Compound, Symmetry, Functional, Result
Sc5Si6, "Cmmm, #65", r2SCAN meta-GGA, unscreened plasma energy of free electrons 3.32 eV; least unscreened plasma energy over polarisations 2.26 eV; lowest plasmon 16.58 eV; sunlight absorbed by an opaque piece 47 %; daylight through a 10 nm film 25 %; width of hyperbolic range 0.00 eV
Co3CuSc2, "R-3m, #166", r2SCAN meta-GGA, unscreened plasma energy of free electrons 3.82 eV; least unscreened plasma energy over polarisations 3.75 eV; lowest plasmon 13.91 eV; plasmonic quality −ε1/ε2 at 633 nm 0.18; sunlight absorbed by an opaque piece 39 %; daylight through a 10 nm film 23 %
Ga3N3Nb4V2, "C2/c, #15", r2SCAN meta-GGA, "electrons per atom (filled shells, Nb 4d) 3.9; band centre from the Fermi level (filled shells, Nb 4d) -3.33 eV; electrons per atom (filled shells, V 3d) 3.8; band centre from the Fermi level (filled shells, V 3d) -2.36 eV; electrons per atom (filled shells, Ga 4s) 1.1; band centre from the Fermi level (filled shells, Ga 4s) -6.81 eV"
GaInO5Zn2, "P6_3/mmc, #194", r2SCAN meta-GGA, mean Bader charge (Zn) 1.31 e; mean Bader charge (In) 1.95 e; mean Bader charge (Ga) 1.97 e; mean Bader charge (O) -1.31 e